* Sn₂Cd₂SSe₃ (R3m, No. 160), lattice parameters set to Sn₂Ge₂SSe₃ values: hybrid DFT (HSE06) computed bandgap energy 0.37 eV
* CoPt3 (Pm-3m), +1.5% biaxial strain in the (001) plane: DFT (PBEsol) computed bandgap energy 0.00 eV
* Ga₂AlP₂As (P3m1, No. 156), (0001) biaxial strain, ε = +3.6%: DFT (r2SCAN) computed bandgap energy 1.16 eV
* Al₂TaNbO₈ (aluminum tantalum niobium oxide) (Immm, No. 71): WC computed bandgap energy 1.37 eV
* intermetallic CoNi₃Pd₂ (P2/m, No. 10): hybrid DFT (HSE06) computed bandgap energy 0.00 eV
* mercury(II) metavanadate (C2/m, No. 12): hybrid DFT (HSE06) computed bandgap energy 4.23 eV
* CsK₂RbAu₂P₂ (Pm, No. 6): DD-RSH-CAM computed bandgap energy 1.94 eV
* CaPtSiN (P4/nmm, No. 129): HISS+SOC computed bandgap energy 0.00 eV
* Cs₃F₂Br (P-3m1, No. 164), (10-10) biaxial strain, ε = -4.5%: HSE12+SOC computed bandgap energy 5.85 eV
* RaMgAsH (P3m1, No. 156): DFT (PBEsol) computed bandgap energy 1.69 eV
* CoAg3Zn4 (P4/mmm): HISS+SOC computed bandgap energy 0.00 eV
* ordered MgS₀.₈Te₀.₂ (I-4m2, No. 119), (001) biaxial strain, ε = +2.25%: HISS computed bandgap energy 3.12 eV